Be2SnGeP4 (space group I-4) by r2SCAN => elongation of the crystal's equilibrium form 1.05, Wulff shape flatness 1, percentage of total facet area from the dominant form in the equilibrium morphology 34 %, Wulff-averaged surface energy 1.08 J m⁻², ΔE_f (5 nm particle) -0.148 eV/atom, particle sphericity from the Wulff construction 0.96
SrPdO₃ (space group Pnma) by r2SCAN+rVV10 => elongation of the crystal's equilibrium form 1.07, Wulff shape flatness 1.22, percentage of total facet area from the dominant form in the equilibrium morphology 31 %, Wulff-averaged surface energy 1.48 J m⁻², ΔE_f (5 nm particle) -1.564 eV/atom, particle sphericity from the Wulff construction 0.93
Ge₃Se₄ (space group C2/m) by r2SCAN+rVV10 => elongation of the crystal's equilibrium form 1.08, Wulff shape flatness 1.17, percentage of total facet area from the dominant form in the equilibrium morphology 26 %, Wulff-averaged surface energy 0.30 J m⁻², ΔE_f (5 nm particle) -0.105 eV/atom, particle sphericity from the Wulff construction 0.91
Bi₂Ti₂O₇ (space group P2₁2₁2₁) by r2SCAN => elongation of the crystal's equilibrium form 1.02, ΔE_f (5 nm particle) -2.333 eV/atom